DFT results

InCuFe2S4 (I-42m) / DFT-PBEsol / electronic density of states near the Fermi level (within about 0.2 eV) 0.869 states/eV per atom / largest atomic spin magnetic moment 2.645 μB
V4Mo3 (I4/mmm) / WC / electronic density of states near the Fermi level (within about 0.2 eV) 0.976 states/eV per atom